Simulation summary

## SnGe$_5$SSe$_5$ [No. 6], neutral S on the Ge site (S$_\text{Ge}$) (site 3 of 5), 24-atom simulation cell
hybrid DFT (HSE06) results
calculated energy separation between the highest filled and lowest empty states: 0.000 eV